When Ba6Au3AsP2 [Immm] is calculated with AM05 (remark: doubtful: it includes the strain energy of another functional's geometry), the mixing energy relative to Ba₂AuP and Ba₂AuAs in the Fm3̄m structure is -0.368 meV atom⁻¹.

When orthorhombic As₂Au₃Ba₆P [Immm] is calculated with rSCAN (remark: doubtful: it includes the strain energy of another functional's geometry), the mixing energy relative to Ba₂AuP and Ba₂AuAs in the Fm3̄m structure is -0.124 meV atom⁻¹.